Simulation summary

## Ti5Ga2N3 (R-3m), at 2 GPa
r2SCAN meta-GGA results
volume per atom: 12 A^3/atom

## K2AgAuSe2 (potassium silver gold selenide) (C2/m), in the K2AgAuS2 lattice
r2SCAN meta-GGA results
bulk modulus B: 30 GPa

## Ta2Nb2MoP5 (tantalum niobium molybdenum phosphide) (P-6m2), ordered P-6m2 structure with 20% unlike-atom pairs
MS1 results
remark: doubtful: it includes the strain energy of another functional's geometry
ΔE relative to the P-6m2 ordered structure (13% unlike pairs): -3.138 meV atom⁻¹

## Sn3V2S3Se7 (P3m1), in the V2Pt3S3Se7 lattice
rev-vdW-DF2 results
average nearest-neighbour interatomic distance: 2.564 Å
mean Sn-site bond distance (CN = 6): 2.639 Å

## NpAl3 (Pm-3m), +4.5% uniaxial strain along [110], other dimensions held
r2SCAN meta-GGA results
remark: not the ground state; doubtful; without LO-TO splitting
highest phonon wavenumber at q = 0 (without LO–TO splitting): 270 cm^-1

## BaPb2Ta2O8 (R3m)
DFT-LDA results
harmonic average of the effective mass of holes over crystal directions: 0.992 mₑ

## Mg4ZrAg5 (P4/mmm), +0.5% biaxial strain in the (110) plane
GGA-PBEsol results
volume per atom: 18 A^3/atom

## Li2HfBr6 (P-31m)
MACE-MPA-0+D3(BJ) (machine-learned potential) results
volume per atom: 26 A^3/atom